Compound	Space group	System	Theory	Remark	Result
Nb₅Mo	P4/mmm	(110) surface, 9.2 Å thin film	hybrid DFT (HSE06)	-	electronic density of states near the Fermi level (within about 0.2 eV) 0.795 states/eV per atom
V₅Ga₃	I4̄m2	-	PET-OMAD-S (machine-learned potential)	without LO-TO splitting	highest optical phonon frequency at Γ 316 1/cm
Ag₂AlBS₄	C2	-	hybrid DFT (HSE06)	-	calculated energy band gap 3.3 eV
Ca₃PClBr₂	P4/mmm	-	r²SCANh	-	mean atomic volume 28 A^3/atom